Task: estimate the r2SCAN+rVV10 shifted to the HSE06 gap result for C16H14O6Zn in #4.
Answer: b-axis refractive index at 589 nm 1.72, index of refraction at 21° to the a-axis for a wavelength of 589 nm 1.79 and n (λ = 589 nm, E at 28° to c) 2.27

Q: What does r²SCAN give for Ca3Ce2HfP6 in C2/m?
A: The cerium 5d occupation number per atom is 2.3, the cerium 4f occupation number per atom is 1.0, the mean energy of the filled cerium 4f states measured from the valence band edge is -0.67 eV, the hafnium 5d occupation number per atom is 2.7, the phosphorus 3p occupation number per atom is 4.1 and the mean energy of the filled phosphorus 3p states measured from the valence band edge is -1.61 eV.

Q: What does r²SCAN give for Yb2Si2O7 in C2/m?
A: The hole mass 18° off the a-axis is 21 m0, the hole effective mass m_h* at 18° from the (001) normal is 33 m0 and the hole effective mass along [010] is 34 m0.

Q: What does r²SCAN give for YGa4Al in #51?
A: The mean Bader charge on yttrium atoms is 1.48 e, the mean Bader charge on gallium atoms is -0.51 e and the mean Bader charge on aluminum atoms is 0.55 e.

Q: What does r²SCAN give for chromium aluminum carbide in #160?
A: The 400–700 nm absorption cross section per volume of a sphere in water in the small-particle limit is 11 μm²/μm³ and the 700–1350 nm absorption cross section per volume of a sphere in water in the small-particle limit is 4.9 μm²/μm³.

Q: What does r²SCAN give for Y8Ge3PS4 in #166?
A: The electric field gradient (EFG) V_zz at germanium nuclei is 0.61 ×10²¹ V/m², the Ge-site field-gradient asymmetry parameter is 0.32, the Ge quadrupolar coupling magnitude is 2.89 MHz, the Ge NQR frequency ν_NQR (highest line) is 0.477 MHz, the electric field gradient (EFG) V_zz at phosphorus nuclei is 1.04 ×10²¹ V/m² and the P-site field-gradient asymmetry parameter is 0.00.

Q: What does r²SCAN give for Mg4AuGa in #166?
A: The L* value is 77, the CIE a* is 23, the b* (CIELAB color) is -6 and the C* value in CIELAB color space is 24.

Task: estimate the r2SCAN+rVV10 result for BaAgVTe3 in #11.
Answer: logarithmic volume derivative of the magnetic moment 0.48 and bulk modulus under hydrostatic loading 40.7 GPa